According to HISS, MnNiGe in P63/mmc has an electronic DOS in a window of about ±0.2 eV centered on the Fermi energy of 0.228 states/eV per atom, a spin polarisation in the vicinity of the Fermi level of 1.82 % and a maximum site-projected spin moment of 4.108 μ_B.
According to BEEF-vdW, Sc3HfCo4 in Pmmm has an electronic DOS in a window of about ±0.2 eV centered on the Fermi energy of 0.426 states/eV per atom, a spin polarisation in the vicinity of the Fermi level of 47.35 % and a maximum site-projected spin moment of 0.623 μ_B.
At the DFT (r2SCAN) level, SrWPO2 in No. 123 (4 GPa) shows an electronic DOS in a window of about ±0.2 eV centered on the Fermi energy of 0.247 states/eV per atom.
According to r2SCAN+D3(BJ), Ti2SnSe6 in No. 162 has an electronic DOS in a window of about ±0.2 eV centered on the Fermi energy of 0.209 states/eV per atom, an isotropic shear modulus μ (Hill approximation) of 19.61 GPa, a VRH Young's modulus of 49.80 GPa, a C11 of 102.8 GPa, a C12 of 35.71 GPa and a C13 of 17.52 GPa.
At the DFT (r2SCAN) level, Pd4Cu2InGa in No. 139 shows an electronic DOS in a window of about ±0.2 eV centered on the Fermi energy of 0.207 states/eV per atom.
According to DFT (PBEsol), bcc chromium (+1% biaxial (001) strain at constant perpendicular cell length) has an electronic DOS in a window of about ±0.2 eV centered on the Fermi energy of 0.708 states/eV per atom, an average electron speed at the Fermi level of 5.162 10⁵ m/s and an avg. in-plane stress (+ = tension) of 6.488 GPa.
At the DFT (PBEsol) level, YV2Ru3 in No. 123 (using the YNb2Ru3 cell parameters) shows an electronic DOS in a window of about ±0.2 eV centered on the Fermi energy of 0.995 states/eV per atom.
According to DFT-LDA, BaMgCu in No. 129 (using the BaMgAu cell parameters) has an electronic DOS in a window of about ±0.2 eV centered on the Fermi energy of 0.801 states/eV per atom.